Q: What does PET-OMAD-S (machine-learned potential) give for In$_{8}$CuAu in #21?
A: The lowest optical phonon at the zone centre (negative if imaginary) is 25.09 cm⁻¹.

Task: estimate the PET-OMat-S+D3(BJ) (machine-learned potential) result for Al$_{6}$P$_{2}$As$_{3}$Sb in #8.
Answer: lowest optical phonon at the zone centre (negative if imaginary) 67.57 cm⁻¹

Task: estimate the PBEsol result for SnCuAg in #139.
Answer: lowest optical phonon at the zone centre (negative if imaginary) 66.40 cm⁻¹

Task: estimate the PET-OMat-S (machine-learned potential) result for Co$_{2}$MoTiSi$_{2}$ in #26.
Answer: lowest optical phonon at the zone centre (negative if imaginary) 150.6 cm⁻¹

Task: estimate the MACE-MPA-0 (machine-learned potential) result for CoRhFe$_{2}$ in #63.
Answer: lowest optical phonon at the zone centre (negative if imaginary) 117.6 cm⁻¹

Task: estimate the PET-MAD-S 1.6 (machine-learned potential) result for IrTiSi$_{2}$ in #11.
Answer: lowest optical phonon at the zone centre (negative if imaginary) 90.06 cm⁻¹

Q: What does PET-OMat-S (machine-learned potential) give for Nb3AsP2 in Imm2?
A: The lowest optical phonon at the zone centre (negative if imaginary) is 115.2 cm⁻¹.

Q: What does PET-MAD-S 1.6 (machine-learned potential) give for Nb$_{3}$TaN$_{4}$ in #44?
A: The lowest optical phonon at the zone centre (negative if imaginary) is 144.0 cm⁻¹.

Task: estimate the PET-OMat-S (machine-learned potential) result for Sn$_{2}$Au$_{2}$CuAg in #71.
Answer: lowest optical phonon at the zone centre (negative if imaginary) 42.76 cm⁻¹

Task: estimate the EAM (force field) result for Al$_{2}$AgNi in #160 (remark: doubtful: it relaxed to a cell whose proportions differ from the given one's by over 8%).
Answer: lowest optical phonon at the zone centre (negative if imaginary) 73.45 cm⁻¹

Q: What does PET-OMAD-S (machine-learned potential) give for Ga2AlAs2Sb in Pmn21?
A: The lowest optical phonon at the zone centre (negative if imaginary) is 47.59 cm⁻¹.

Q: What does PBEsol give for TaAlLi$_{4}$O$_{6}$ in #38?
A: The lowest optical phonon at the zone centre (negative if imaginary) is 147.0 cm⁻¹ and the mean electronic relative permittivity is 3.347.

Q: What does PBEsol give for MoHfN$_{2}$ in #187?
A: The lowest optical phonon at the zone centre (negative if imaginary) is 94.40 cm⁻¹.

Q: What does PET-OMat-S (machine-learned potential) give for ZnSrBaAs$_{2}$ in #156?
A: The lowest optical phonon at the zone centre (negative if imaginary) is 57.78 cm⁻¹.

Task: estimate the PBEsol result for Pb$_{5}$S$_{2}$Se$_{3}$ in #139.
Answer: lowest optical phonon at the zone centre (negative if imaginary) 13.66 cm⁻¹

Q: What does MACE-MPA-0 (machine-learned potential) give for Ru2PtNi in Cm?
A: The lowest optical phonon at the zone centre (negative if imaginary) is 95.50 cm⁻¹.

Q: What does PET-OMat-S (machine-learned potential) give for AlIn$_{4}$Sb$_{5}$ in #160?
A: The lowest optical phonon at the zone centre (negative if imaginary) is 22.73 cm⁻¹.

Q: What does MACE-MPA-0 (machine-learned potential) give for RhCo in P63/mmc?
A: The lowest optical phonon at the zone centre (negative if imaginary) is 88.22 cm⁻¹.

Task: estimate the PET-OMat-S (machine-learned potential) result for Nb3MoCo2 in Fmm2.
Answer: lowest optical phonon at the zone centre (negative if imaginary) 128.3 cm⁻¹

Q: What does PET-OMat-S (machine-learned potential) give for CuAuInSb in #156?
A: The lowest optical phonon at the zone centre (negative if imaginary) is 78.67 cm⁻¹.

Task: estimate the rigid-ion Morse (force field) result for TiSiO4 in I41md.
Answer: lowest optical phonon at the zone centre (negative if imaginary) -48.74 cm⁻¹

Task: estimate the PBE result for Al$_{4}$In in #139.
Answer: lowest optical phonon at the zone centre (negative if imaginary) 28.73 cm⁻¹

Q: What does PBEsol give for CaSrSbI in #123?
A: The lowest optical phonon at the zone centre (negative if imaginary) is 41.89 cm⁻¹.

Q: What does PBEsol give for TiZrHf$_{2}$N$_{4}$ in #12?
A: The lowest optical phonon at the zone centre (negative if imaginary) is 129.7 cm⁻¹.

Task: estimate the PBE result for β-tritin tetranitride in #176.
Answer: lowest optical phonon at the zone centre (negative if imaginary) 56.41 cm⁻¹

Q: What does PET-OMat-S (machine-learned potential) give for ZnFe$_{2}$LiAs$_{2}$ in #51?
A: The lowest optical phonon at the zone centre (negative if imaginary) is 98.04 cm⁻¹.

Task: estimate the SevenNet-l3i5 (machine-learned potential) result for TaSiC$_{2}$ in #186.
Answer: lowest optical phonon at the zone centre (negative if imaginary) 59.06 cm⁻¹

Q: What does PET-OMat-S (machine-learned potential) give for AlGaMnCr$_{3}$ in #99?
A: The lowest optical phonon at the zone centre (negative if imaginary) is 136.2 cm⁻¹.

Task: estimate the PET-OMAD-S (machine-learned potential) result for Al$_{5}$P$_{2}$As$_{3}$ in #8.
Answer: lowest optical phonon at the zone centre (negative if imaginary) 78.48 cm⁻¹

Q: What does PBEsol give for Zr$_{2}$Hf$_{2}$CN$_{3}$ in #164?
A: The lowest optical phonon at the zone centre (negative if imaginary) is 101.2 cm⁻¹.

Task: estimate the PBEsol result for Cr$_{5}$W$_{2}$ in #12.
Answer: lowest optical phonon at the zone centre (negative if imaginary) 102.6 cm⁻¹

Q: What does EAM (force field) give for AlAgCo in #156?
A: The lowest optical phonon at the zone centre (negative if imaginary) is 89.32 cm⁻¹.